Within r2SCAN meta-GGA, Te substituting for Se (next to 1 Pd and 3 Rh) in Rh5PdSe8 (F222) (1 in 16) is found to have a density of electronic states g(E) within roughly 0.4 eV on either side of the Fermi level of 0.507 states/eV per atom.
A neutral O vacancy (site 2 of 2) in LiRuO3 (C2/m) (30-atom cell) was studied in optB88-vdW, where its density of electronic states g(E) within roughly 0.4 eV on either side of the Fermi level equals 0.478 states/eV per atom.
Within SCAN, Ti3FeAl3Si2 (P-62m) is found to have a density of electronic states g(E) within roughly 0.4 eV on either side of the Fermi level of 0.672 states/eV per atom.
Ta substituting for Nb in Ba3Nb2S7 (I4/mmm) (1 in 4) was studied in optB88-vdW, where its density of electronic states g(E) within roughly 0.4 eV on either side of the Fermi level equals 0.274 states/eV per atom.
A neutral He interstitial defect in titanium tin carbide Ti$_3$SnC (No. 63) (30-atom cell) was studied in r2SCAN meta-GGA, where its density of electronic states g(E) within roughly 0.4 eV on either side of the Fermi level equals 0.599 states/eV per atom.
the calcium iron cobalt carbide CaFeCoC$_2$ (No. 119) was studied in DFT-LDA, where its density of electronic states g(E) within roughly 0.4 eV on either side of the Fermi level equals 0.419 states/eV per atom.
Within LDA (VWN), the copper germanide Cu$_4$Ge (No. 125) is found to have a density of electronic states g(E) within roughly 0.4 eV on either side of the Fermi level of 0.273 states/eV per atom.
the niobium selenide Nb$_5$Se$_4$ (No. 87) was studied in r2SCAN+SOC, where its density of electronic states g(E) within roughly 0.4 eV on either side of the Fermi level equals 0.516 states/eV per atom.
Si substituting for Al in MnAl2 (Fddd) (6.25% Si) was studied in r2SCAN meta-GGA (remark: doubtful: the cells may differ in a second way, such as a distortion that only some of them made, so their differences needn't come from the stated change), where its density of electronic states g(E) within roughly 0.4 eV on either side of the Fermi level equals 0.469 states/eV per atom, its spin polarization near E$_F$ equals -36.77 %, its total spin magnetic moment of the cell equals 17.88 μB and its maximum site-projected spin moment equals 2.562 μB.
Ni replacing Rh (12-fold site) in LaSc$_2$Rh$_9$ intermetallic (No. 12) (1 in 27) was studied in optB88-vdW, where its density of electronic states g(E) within roughly 0.4 eV on either side of the Fermi level equals 0.996 states/eV per atom.
Within BEEF-vdW, Ge replacing As in ScAsTe (No. 129) (1 in 8) is found to have a density of electronic states g(E) within roughly 0.4 eV on either side of the Fermi level of 0.330 states/eV per atom.
V2W3CN4 (P3m1) was studied in r2SCAN+SOC, where its density of electronic states g(E) within roughly 0.4 eV on either side of the Fermi level equals 0.365 states/eV per atom.
Within HSE06 hybrid DFT, neutral Rh on the Pd site in RuRh$_5$Pd$_2$ intermetallic (No. 139) (32-atom cell) is found to have a density of electronic states g(E) within roughly 0.4 eV on either side of the Fermi level of 0.944 states/eV per atom.
A neutral vacancy on the Sn sublattice (site 1 of 5) in Sn$_5$Ge$_4$Si (No. 8) (30-atom cell) was studied in r2SCAN meta-GGA, where its density of electronic states g(E) within roughly 0.4 eV on either side of the Fermi level equals 0.219 states/eV per atom.
P substituting for O in PuOF (P4/nmm) (1 in 8) was studied in DFT (PBEsol) (remark: doubtful), where its density of electronic states g(E) within roughly 0.4 eV on either side of the Fermi level equals 1.575 states/eV per atom and its spin polarization near E$_F$ equals 100 %.
Within OFR2, Bi replacing Se in Nb$_2$Pt$_3$S$_8$Se$_2$ (No. 164) (1 in 6) is found to have a density of electronic states g(E) within roughly 0.4 eV on either side of the Fermi level of 0.350 states/eV per atom.
Within r2SCAN+rVV10, a neutral Ni vacancy (next to 8 Fe and 4 Ni) in Mn2Fe5Ni3 (P2/m) (40-atom cell) is found to have a density of electronic states g(E) within roughly 0.4 eV on either side of the Fermi level of 0.658 states/eV per atom, a spin polarization near E$_F$ of -53.41 %, a total spin magnetic moment of the cell of 93.93 μB and a maximum site-projected spin moment of 3.525 μB.
Pb substituting for Ge in HfRu2Ge (Fm-3m) (1 in 8) was studied in r2SCAN meta-GGA, where its density of electronic states g(E) within roughly 0.4 eV on either side of the Fermi level equals 0.197 states/eV per atom.
Within MS-B86bl, a neutral vacancy on the C sublattice (site 1 of 4) in titanium vanadium carbide Ti$_5$V$_3$C$_4$ (No. 8) (36-atom cell) is found to have a density of electronic states g(E) within roughly 0.4 eV on either side of the Fermi level of 0.763 states/eV per atom.
Within SG4, a neutral vacancy on the In sublattice in Pd$_5$CuIn$_2$ intermetallic (No. 55) (32-atom cell) is found to have a density of electronic states g(E) within roughly 0.4 eV on either side of the Fermi level of 0.598 states/eV per atom.
Within r2SCAN+SOC, neutral Nb on the Ti site in TiNbMoGa intermetallic (No. 99) (32-atom cell) is found to have a density of electronic states g(E) within roughly 0.4 eV on either side of the Fermi level of 0.482 states/eV per atom.
Neutral interstitial B in V$_5$B$_2$Ge (No. 140) (32-atom cell) was studied in r2SCAN+rVV10, where its density of electronic states g(E) within roughly 0.4 eV on either side of the Fermi level equals 0.394 states/eV per atom.
As replacing Se in CuGePSe (No. 160) (1 in 13) was studied in vdW-DF3-opt2, where its density of electronic states g(E) within roughly 0.4 eV on either side of the Fermi level equals 0.230 states/eV per atom.
Within r2SCAN meta-GGA, Rh replacing Zr (6-fold site) in hexagonal zirconium monoxide (1 in 18) is found to have a density of electronic states g(E) within roughly 0.4 eV on either side of the Fermi level of 0.213 states/eV per atom.